| Crystal | Symmetry | System | Theory | Result |
|---|---|---|---|---|
| Sr₂AlO₃H | I4mm, tetragonal | -1.5% biaxial strain in the (110) plane | r2SCAN meta-GGA | lowest zone-center optical phonon frequency (negative if imaginary) 132.7 cm-1; ⟨ε∞⟩ 3.557; directionally averaged long-wavelength refractive index 1.886 |
| ZrNb₂ReS₈ | P3m1, trigonal | -0.8% biaxial strain in the (0001) plane | HISS | largest local spin magnetic moment μ_spin 0.659 μ_B |